Computed values

Q: What does DFT-PBEsol give for Sc<sub>2</sub>Nb<sub>2</sub>AlC<sub>3</sub> [P6<sub>3</sub>/mmc]?
A: The elastic shear modulus is 107 GPa and the Young's modulus (Y) is 262 GPa.